* ordered In0.5Ga0.25Al0.25P in I-4: r²SCAN+rVV10 net magnetic moment 0.0 μB/atom
* Be2Ac2O5 in C2/c: r2SCAN meta-GGA net magnetic moment 0.0 μB/atom
* TiSr4O6 in I4/mmm: r2SCAN meta-GGA net magnetic moment 0.0 μB/atom
* ZnMg8Se9 in P3m1: r²SCAN+rVV10 net magnetic moment 0.0 μB/atom
* TiHfSiS2 in P4/nmm: r2SCAN meta-GGA (remark: the magnetic order is undecided) net magnetic moment 0.0 μB/atom
* Ir2LiGe in Fm-3m: r2SCAN meta-GGA net magnetic moment 0.0 μB/atom
* CsC5 in C2/m: r²SCAN+rVV10 net magnetic moment 0.0 μB/atom
* Sr4ThC9 in Im-3m: r2SCAN meta-GGA net magnetic moment 0.0 μB/atom
* ScAu2Ga in Amm2: r2SCAN meta-GGA net magnetic moment 0.0 μB/atom
* RbHTe2O6F2 in P1: r²SCAN+rVV10 net magnetic moment 0.0 μB/atom
* CaY4AgAlBi in Fmmm: r2SCAN meta-GGA net magnetic moment 0.0 μB/atom
* tetragonal hafnium oxide: PBE0 net magnetic moment 0.0 μB/atom
* LaCdPSe in P3m1: r²SCAN+rVV10 net magnetic moment 0.0 μB/atom
* Sc24K13S40 in P3m1: r²SCAN+rVV10 net magnetic moment 0.0 μB/atom
* V3CoN4 in P63/mmc: r2SCAN meta-GGA (remark: the magnetic order is undecided) net magnetic moment 0.2 μB/atom
* Ac2Si2S7 in Pc: r2SCAN meta-GGA net magnetic moment 0.0 μB/atom
* potassium hexafluorovanadate(V) (KVF6) in R-3m: r2SCAN meta-GGA net magnetic moment 0.0 μB/atom
* Pt6IrNbB in P4/mcc: r²SCAN+rVV10 net magnetic moment 0.0 μB/atom
* Ti2TaNbC4 in P63mc: r2SCAN meta-GGA net magnetic moment 0.0 μB/atom
* Ni2TlS2 in I4/mmm: r2SCAN meta-GGA net magnetic moment 0.0 μB/atom
* Cd3Ag21Si7BO32 in R3: r2SCAN meta-GGA (remark: the magnetic order is undecided) net magnetic moment 0.1 μB/atom
* Pt2Ca5ICl in I4/mcm: r2SCAN meta-GGA net magnetic moment 0.0 μB/atom
* ordered MgSe0.5S0.5 in R-3m: r2SCAN meta-GGA net magnetic moment 0.0 μB/atom
* ReW2Ca2KO12 in C2/c: r2SCAN meta-GGA net magnetic moment 0.0 μB/atom